Formula & Space group & Theory & E(VB) − E(VB−1) [eV] \\
\hline
C$_{13}$H$_{15}$N$_3$S & Cc & r2SCAN+rVV10 & 0.00 \\
NaAuS4O14 & P21/c & DFT-r2SCAN & 0.00 \\
C$_8$H$_7$BrO$_3$ & C2/c & r2SCAN+rVV10 & 0.00 \\
Fr$_4$ZrSe$_4$ & I$\bar{4}$2m & r2SCAN+rVV10 & 0.00 \\
Ba$_2$MgTe$_3$ & Pnma & r2SCAN+rVV10 & 0.00 \\
NdErO$_2$(CN$_2$) & P3m1 & DFT-r2SCAN & 0.00 \\
PbTiWO$_6$ & P$\bar{3}$1c & DFT-r2SCAN & 1.14 \\
CsRbCu2Se2 & P21/m & r2SCAN+rVV10 & 0.01 \\
Ho$_3$CuSiSe$_7$ & P6$_3$ & DFT-r2SCAN & 0.00 \\
Li2Cr2O7·2H2O & C2/c & DFT-r2SCAN & 0.00 \\
C11H20N2O4 & P-1 & r2SCAN+rVV10 & 0.20 \\
Rb$_2$SnBr$_3$Cl & Immm & r2SCAN+rVV10 & 2.42 \\